Computed values

## RbKTe₅ in Cm, #8
r2SCAN+rVV10 shifted to the HSE06 gap results
calculated absorption edge offset above E_g: 0.42 eV
lowest photon energy with direct absorption coefficient α_dir ≥ 10 μm⁻¹: 1.21 eV
maximum theoretical PV efficiency for a 0.5-micrometer-thick absorber (direct absorption only): 16.2 %

## CsRb₂CrO₄ in I4̄2m, #121
r2SCAN+U shifted to the HSE06 gap results
calculated absorption edge offset above E_g: 0.25 eV
lowest photon energy with direct absorption coefficient α_dir ≥ 10 μm⁻¹: 4.92 eV
direct contribution to the absorption coefficient at 589 nm: 0.00 per μm
maximum theoretical PV efficiency for a 0.5-micrometer-thick absorber (direct absorption only): 2.6 %